Simulation summary

compound, symmetry, system, method, result
C2TaTi(11-20) surface, "R-3m, rhombohedral", 6.2 Å thick film, PBEsol, DOS near EF (about ±0.2 eV) 0.579 states/eV per atom
ordered NiGe0.5Si0.5(010) surface, "Pmn21, orthorhombic", 10.8 Å thick film, PBE, DOS near EF (about ±0.2 eV) 0.457 states/eV per atom
ordered NbAs0.5P0.5(010) surface, "Imm2, orthorhombic", 5.1 Å thick film, WC, DOS near EF (about ±0.2 eV) 0.886 states/eV per atom
Ru2GeSi, P4/mmm, "(110) surface, 8.3 Å film", rVV10, DOS near EF (about ±0.2 eV) 0.459 states/eV per atom
ordered Zr0.5Ti0.5Si2(110) surface, "F222, orthorhombic", 6.4 Å thick film, WC, DOS near EF (about ±0.2 eV) 0.537 states/eV per atom
NbSi4Ti(010) surface, "Amm2, orthorhombic", 3.5 Å thick film, PBEsol, DOS near EF (about ±0.2 eV) 0.967 states/eV per atom
HfTaN2, P-6m2, "(11-20) surface, 6.0 Å film", LDA, DOS near EF (about ±0.2 eV) 0.438 states/eV per atom
AgPb, -, "(110)-oriented film, thickness ≈ 13 Å", BLYP, DOS near EF (about ±0.2 eV) 0.424 states/eV per atom
CoCu2(110) surface, "I4/mmm, tetragonal", 6.9 Å thick film, PBEsol, DOS near EF (about ±0.2 eV) 0.882 states/eV per atom; spin polarization near the Fermi level -68.53 %; largest atomic spin magnetic moment 1.778 μ_B
2H-TaS2, P63/mmc, "sheet, 4 layers", r²SCAN, DOS near EF (about ±0.2 eV) 0.719 states/eV per atom
inverse Heusler Fe2NiSi(110) surface, -, 7.9 Å thick film, PBE, DOS near EF (about ±0.2 eV) 0.717 states/eV per atom; spin polarization near the Fermi level -30.38 %; largest atomic spin magnetic moment 2.962 μ_B
C40 tantalum digermanide(0001) surface, -, 11.2 Å thick film, PBE, DOS near EF (about ±0.2 eV) 0.709 states/eV per atom
CeLaO2Te(100) surface, "I4mm, tetragonal", 4.1 Å thick film, PBE, DOS near EF (about ±0.2 eV) 1.973 states/eV per atom; spin polarization near the Fermi level 99.94 %; largest atomic spin magnetic moment 0.898 μ_B
AuCuSn2(11-20) surface, "P-6m2, hexagonal", 10.8 Å thick film, PBE, DOS near EF (about ±0.2 eV) 0.423 states/eV per atom
As4LaSr2Ta(100) surface, "C2/m, monoclinic", 7.1 Å thick film, vdW-DF2, DOS near EF (about ±0.2 eV) 0.518 states/eV per atom
ordered Zr0.5Ti0.5Si, "Pmn21, orthorhombic", -, AM05, DOS near EF (about ±0.2 eV) 0.305 states/eV per atom
ReSi4V, -, "(100)-oriented film, approximately 8 Å in thickness, {001}-oriented with respect to the parent tetragonal axes", PBE, DOS near EF (about ±0.2 eV) 0.664 states/eV per atom
tungsten(111) surface, -, 3.6 Å thick film, PBEsol, DOS near EF (about ±0.2 eV) 1.682 states/eV per atom
rutile tungsten dioxide(001) surface, -, 8.0 Å thick film, PBE, DOS near EF (about ±0.2 eV) 0.488 states/eV per atom
ferric oxide(0001) surface, "R-3c, rhombohedral", 4.4 Å thick film, r2SCAN+rVV10, DOS near EF (about ±0.2 eV) 0.796 states/eV per atom; spin polarization near the Fermi level -19.36 %; largest atomic spin magnetic moment 3.522 μ_B
tetragonal diiron boride(101) surface, -, 8.0 Å thick film, LDA, DOS near EF (about ±0.2 eV) 0.938 states/eV per atom; spin polarization near the Fermi level -23.62 %; largest atomic spin magnetic moment 2.324 μ_B
CoFe3(100) surface, "Pmma, orthorhombic", 5.9 Å thick film, LDA, DOS near EF (about ±0.2 eV) 0.946 states/eV per atom; spin polarization near the Fermi level -48.46 %; largest atomic spin magnetic moment 2.769 μ_B
LiZn, Pm-3m, "(110) surface, 6.4 Å film", PBEsol, DOS near EF (about ±0.2 eV) 0.339 states/eV per atom
NiSi2Ti(100) surface, "Pmn21, orthorhombic", 7.6 Å thick film, PBEsol, DOS near EF (about ±0.2 eV) 0.463 states/eV per atom